Computed values

When RhAg3Cu4 (space group I4/mmm) is calculated with DFT-PBEsol, the lowest optical phonon at the zone centre (negative if imaginary) is 108.2 cm⁻¹. We ran PET-OMAD-S (machine-learned potential) on Ta8Cd (space group I4/mmm) and found that its lowest optical phonon at the zone centre (negative if imaginary) is 54.08 cm⁻¹. We ran MACE-MPA-0 (machine-learned potential) on Pb₂BiI (space group R3̄m, #166) and found that its lowest optical phonon at the zone centre (negative if imaginary) is 37.39 cm⁻¹. We ran MACE-MPA-0 (machine-learned potential) on Pb₂Hg₃SSe₄ (space group R3m, #160) and found that its lowest optical phonon at the zone centre (negative if imaginary) is 10.33 cm⁻¹. We ran SevenNet-0+D3(BJ) (machine-learned potential) on La₃CuO₆ (space group P2/m, #10) and found that its lowest optical phonon at the zone centre (negative if imaginary) is 88.60 cm⁻¹. When Ba2LuBiO6 (space group C2/m) is calculated with DFT-PBEsol, the lowest optical phonon at the zone centre (negative if imaginary) is 47.45 cm⁻¹. When ordered ZnS₀.₇₅Te₀.₂₅ (space group Pm, #6) is calculated with DFT-PBEsol, the lowest optical phonon at the zone centre (negative if imaginary) is 46.20 cm⁻¹. When ordered In₀.₈₇₅Ga₀.₁₂₅P₀.₂₅As₀.₇₅ (space group Pmm2, #25) is calculated with PET-OMat-S (machine-learned potential), the lowest optical phonon at the zone centre (negative if imaginary) is 42.53 cm⁻¹. When Co₂CuAl (space group P4/mmm, #123) is calculated with DFT-PBEsol, the lowest optical phonon at the zone centre (negative if imaginary) is 91.56 cm⁻¹. When W₅TaNi₂ (space group P4̄m2, #115) is calculated with PET-OMat-S (machine-learned potential), the lowest optical phonon at the zone centre (negative if imaginary) is 75.92 cm⁻¹. When C₄H₇I₂NS₂ (space group Cc, #9) is calculated with DFT-r2SCAN, the lowest optical phonon at the zone centre (negative if imaginary) is 24.01 cm⁻¹, the mean electronic relative permittivity is 3.586 and the long-wavelength refractive index (mean over directions) is 1.894. When C₁₀H₄F₃NO₂S (space group P2₁/c, #14) (pressure: 8 GPa) is calculated with r²SCAN+D3(BJ), the lowest optical phonon at the zone centre (negative if imaginary) is 35.61 cm⁻¹. When CaScAgTe3 (space group Cmcm) is calculated with PET-OMAD-S (machine-learned potential), the lowest optical phonon at the zone centre (negative if imaginary) is 38.28 cm⁻¹. We ran MACE-MPA-0 (machine-learned potential) on AgCu₄NiSn₂ (space group Pmm2, #25) and found that its lowest optical phonon at the zone centre (negative if imaginary) is 65.22 cm⁻¹. We ran DFT-HSE06 on Sr₄Hg₃Ga (space group Pmm2, #25) and found that its lowest optical phonon at the zone centre (negative if imaginary) is 29.09 cm⁻¹. When Ga₃Te₂Se₂ (space group C2/m, #12) is calculated with DFT-PBEsol, the lowest optical phonon at the zone centre (negative if imaginary) is 20.65 cm⁻¹.